* hydroxylated monoclinic HfO₂(1̄11) surface (2.3 terminal OH/nm², 2.3 bridging OH/nm²), surface Hf atom (bonded to 5 O, and to Cl of the adsorbate; 1.6 Å below the adsorbate-free surface's top heavy atom) beside intact adsorbed WCl6, coverage = 0.76/nm2: HSE06 ΔSCF on r2SCAN+rVV10 geometries (remark: its lab check passed, but had no case like this; at best metastable, as a reacted form is lower; a bond of the surface opens; less sure for a transition metal in a compound) XPS chemical shift of Hf 4f7/2 from the substrate component 0.20 eV